Simulation summary

[PBEsol] CoFeMo₅ (#38) (remark: doubtful: the cell and its end members may not have kept one structure): energy relative to the composition-weighted average of Fe₆Co and Mo₆Co in their I4/mmm forms = 96.16 meV/atom